First-principles data

O vacancy in rutile TiO2 (P42/mnm) was studied in hybrid DFT (HSE06) (remark: sensitive to the host's soft mode; shallow levels aren't counted), where its highest stable charge equals 2 e and its lowest stable charge equals 0 e.
Y on Hf's site next to interstitial H in HfO2 (Pca21) was studied in hybrid DFT (HSE06) (remark: shallow levels aren't counted), where its highest stable charge equals 1 e and its lowest stable charge equals -2 e.
Within hybrid DFT (HSE06), a B-site vacancy neighboring a C-on-B substitution in h-boron nitride (remark: shallow levels aren't counted) is found to have a highest stable charge of 0 e and a lowest stable charge of -2 e.
Within hybrid DFT (HSE06), interstitial O neighboring interstitial H in α-quartz silicon dioxide (remark: shallow levels aren't counted) is found to have a highest stable charge of 1 e and a lowest stable charge of -1 e.